Calculations on Cu₂HgGeSe₂Te₂(1 1 0) (Fmm2, orthorhombic) (14.9 Å film) with r2SCAN meta-GGA yield a work function of 4.8 eV.

Calculations on Ta(0001) (P6₃/mmc, hexagonal) (13.7 Å film) with rev-vdW-DF2 yield a work function of 3.5 eV. In the lab, Ta (Im-3m) shows a work function of 4.2 eV (thermionic cathode).

Calculations on Pb₂SnS₃(1 0 0) (Immm, orthorhombic) (6.2 Å film) with DFT (PBEsol) (remark: doubtful) yield a work function of 4.3 eV.

Calculations on SrNiGeN(1 0 0) (P4/nmm, tetragonal) (7.5 Å film) with r2SCAN meta-GGA yield a work function of 2.9 eV.

With EV93, we obtain for LaCu₂P₂(1 0 0) (I4/mmm, tetragonal) (11.6 Å film) a work function of 3.5 eV.

With HSE06 hybrid DFT, we obtain for Rh₂Au₃Zn₄(101̄0) (P3̄m1, trigonal) (11.1 Å film) a work function of 4.6 eV.

With HSE06 hybrid DFT, we obtain for a substitutional zirconium impurity at the scandium site (ZrSc) in a sheet of ScInS₃ (1 in 4) (remark: doubtful) a work function of 4.4 eV.

Calculations on the (010) surface of ZrTi4Ir (C2/m) (4.5 Å film) with SG4 yield a work function of 4.0 eV.

Calculations on a thin film exposing the (100) face of Au₄Cu₅Zn (about 13 Å thick (on the ordered crystal's own axes), with Hg for the outermost Au) with r2SCAN-L yield a work function of 4.2 eV.

With N12, we obtain for MoIr₅(0 1 0) (C2/m, monoclinic) (7.7 Å film) a work function of 4.9 eV.

With HSEsol, we obtain for Lu₂BiO₂(1 0 1) (I4/mmm, tetragonal) (10.9 Å film) (remark: doubtful) a work function of 2.6 eV.

With v2-sregTM, we obtain for RuIr₅Ga₄(1 0 1) (P4/mmm, tetragonal) (11.2 Å film) a work function of 4.5 eV.

Calculations on Ta₅W₆Mo(0 0 1) (Immm, orthorhombic) (13.5 Å film) with r2SCAN meta-GGA yield a work function of 4.8 eV.

With optB88-vdW, we obtain for the (100) surface of Ti3TaW4 (Cmm2) (7.9 Å film) a work function of 3.9 eV.

With DFT (PBEsol), we obtain for a thin film exposing the (110) face of Zr₂NbIn (about 12 Å thick, with Al for the outermost In) a work function of 4.2 eV.

Calculations on Ca₂RuRhO₆(1 1 0) (C2/m, monoclinic) (8.9 Å film) with r2SCAN meta-GGA (remark: doubtful) yield a work function of 4.9 eV.

With DFT-LDA, we obtain for Hf₂TiNi₂(0 0 1) (Immm, orthorhombic) (12.6 Å film) a work function of 3.5 eV.

Calculations on V₆Mo(112̄0) (R3̄, rhombohedral) (16.7 Å film) with SCAN+rVV10 yield a work function of 4.3 eV.

Calculations on a (100) film of MgYAl4 (about 9 Å thick ({11-20} on the underlying hexagonal axes), with Ag for the outermost Mg) with HSEsol yield a work function of 4.1 eV.

Calculations on Ba₅Ca(1 1 0) (P4/mmm, tetragonal) (10.3 Å film) with r2SCAN meta-GGA yield a work function of 2.4 eV.

With DFT-LDA, we obtain for the (100) surface of La3Ni7Cu2 (C2/m) (8.2 Å film) a work function of 3.6 eV.

With DFT (PBEsol), we obtain for the (11-20) surface of GeSi3C (R-3m) (3.6 Å film) a work function of 4.3 eV.

Calculations on the (100) surface of ScZrS (P4/nmm) (3.6 Å film) with HSE06 hybrid DFT (remark: doubtful) yield a work function of 3.2 eV.

With r2SCAN+rVV10, we obtain for SrMgPdGe₂(1 0 0) (I4̄m2, tetragonal) (4.3 Å film) a work function of 3.0 eV.

With r2SCAN meta-GGA, we obtain for a thin film exposing the (110) face of MnFe₂PdNi₂ (about 7 Å thick, with Re for the outermost Mn) (remark: doubtful) a work function of 4.7 eV.

Calculations on a thin film exposing the (001) face of Sr₂Pd (about 10 Å thick) with HSE06 hybrid DFT (remark: doubtful: this k-mesh is coarse for a metal) yield a work function of 2.4 eV.

With r2SCAN+SOC, we obtain for hexagonal TaSi₂(112̄0) (10.3 Å film) a work function of 4.2 eV. When TaSi2 (P6222) is measured, the work function is 4.71 eV (298 K).

Calculations on a thin film exposing the (110) face of YInBi₂ (about 9 Å thick) with MS0 yield a work function of 3.8 eV.

Calculations on LaPd₄In₂(1 0 1) (I4/mmm, tetragonal) (8.7 Å film) with r2SCAN meta-GGA yield a work function of 4.4 eV.

Calculations on Hf₄SnC₂Se(112̄0) (P6̄m2, hexagonal) (8.4 Å film) with HSE06 hybrid DFT yield a work function of 3.7 eV.

With DFT-LDA, we obtain for ZrNi₃Ge₂(101̄0) (P6₃/mmc, hexagonal) (10.3 Å film) a work function of 4.8 eV.

With HSEsol, we obtain for YNi₄GaAl₂(101̄0) (R3̄m, rhombohedral) (3.5 Å film) a work function of 3.6 eV.